First-principles data

compound	symmetry	functional	result
ZrSiSb	Pnma	r2SCAN	net magnetic moment μ 0.00 μB per atom
Hf5FeSb2	I4/mcm	r2SCAN	atomic volume 20.5 Å³ per atom